DFT results

Rb2TiBr6 [Fm-3m] by PBEsol → volume per atom 31 Å³ per atom
ZnCdTe2 [I-42d] by LDA → volume per atom 30 Å³ per atom
Sn2CdMg2Te5 [R3m] by PBEsol → volume per atom 37 Å³ per atom
AgScO2 [P63/mmc], (0001) in-plane biaxial strain of +1% by vdW-DF-cx → volume per atom 14 Å³ per atom
Pd4Cr [I4/m] by PBEsol (remark: not the ground state) → volume per atom 14 Å³ per atom
HgAgLiSiSe3Te [P1] by PBEsol → volume per atom 26 Å³ per atom
Ni2MgCa2 [Immm] by LDA → volume per atom 20 Å³ per atom
IrMoZrHf [F-43m] by optB88-vdW → volume per atom 18 Å³ per atom
CuPt2W [P4/mmm], (100) in-plane biaxial strain of +1.5% by r2SCAN+SOC → volume per atom 15 Å³ per atom
InCu3Sb2 [I4/mmm] by PBEsol → volume per atom 19 Å³ per atom
LiGaSeS [I212121], +1.5% biaxial strain in the (001) plane by HSEsol → volume per atom 21 Å³ per atom
Zn2CdMg3Se6 [P3m1] by PET-MAD-S 1.6+D3(BJ) (machine-learned potential) → volume per atom 25 Å³ per atom
TiHfBS [P63mc] by mBEEF → volume per atom 14 Å³ per atom
CdHe2TiF6 [Fm-3m] by r2SCAN+D3(BJ) → volume per atom 14 Å³ per atom
Zn4Au3NiSr2 [Amm2] by MACE-MPA-0 (machine-learned potential) → volume per atom 21 Å³ per atom
AlGaN2 [R-3m], P = 9 GPa by PET-OMAD-S (machine-learned potential) → volume per atom 9 Å³ per atom